## KTl2TaSe4 (space group I-42m)
r2SCAN+rVV10 results
mean Bader basin volume (K): 21.5 Å³
mean Bader basin volume (Tl): 31.3 Å³
mean Bader basin volume (Ta): 16.0 Å³
mean Bader basin volume (Se): 36.4 Å³

## Nd2BiN (space group P4/nmm)
r2SCAN+rVV10 results
mean Bader basin volume (Nd): 20.6 Å³
mean Bader basin volume (Bi): 47.0 Å³
mean Bader basin volume (N): 15.3 Å³

## Ca8PdIn2 (space group C2/m)
DFT (r2SCAN) results
field gradient Vzz (Pd): 4.38 ×10²¹ V/m²
field gradient's asymmetry (Pd): 0.08
quadrupole coupling size (Pd): 69.8 MHz
highest NQR line (Pd): 20.9 MHz
field gradient Vzz (In): -8.06 ×10²¹ V/m²
field gradient's asymmetry (In): 0.37

## Fe2TcCl8 (space group C2/m)
r2SCAN+U+rVV10 results
energy above hull: 101 meV/atom
density: 2.97 g/cm³